First-principles data

orthorhombic lithium magnesium fluoride (Li2MgF4) (Imma), metal: Li, role: anode by r2SCAN -> average voltage vs. Li down to 0.05 V 0.51 V, Li storage capacity down to 0.05 V 587 mAh/g, volumetric change when discharged against lithium to a 0.05 V cut-off 35 %